We ran PET-MAD-S 1.6 (machine-learned potential) on cubic InBTeF4 (F-43m) and found that its formation enthalpy is -2.2 eV per atom.